Simulation summary

Within r2SCAN+rVV10 with HSE06 band edges, Te on Se's site in Sc2TeSe2 (Immm) (in the growth that favours it most) is found to have a defect formation enthalpy with the Fermi energy at midgap of 0.14 eV.